InGa$_{2}$AlO$_{6}$ [R$\bar{3}$] by mBJ -> calculated E$_{g}$ (direct) 4.908 eV
CuAgZnGeS$_{4}$ [I$\bar{4}$], strained +2.25% in shear between [110] and [001] by hybrid DFT (HSE06) -> calculated E$_{g}$ (direct) 1.605 eV, E$_{strained}$ − E$_{unstrained}$ 1.175 meV per atom, shear stress σ$_{s}$ 0.823 GPa
Zn$_{4}$Hg$_{2}$Se$_{4}$TeS [Cm] by hybrid DFT (HSE06) -> calculated E$_{g}$ (direct) 0.703 eV
Cu4Hg2SiGeS8 [Pm], +0.5% uniaxial strain along [100] by WC -> calculated E$_{g}$ (direct) 0.515 eV